Q: What does HSE06 give for Cs2YScSe4 (space group P-3m1) (on the lattice of Cs2YScS4)?
A: The elastic constant C33 is 120.0 GPa, the elastic constant C44 is 39.15 GPa, the Poisson's ratio (Hill average) is 0.289, the longitudinal speed of sound in a polycrystal is 4.402 km/s, the transverse speed of sound in a polycrystal is 2.397 km/s and the elastic Debye temperature is 264.1 K.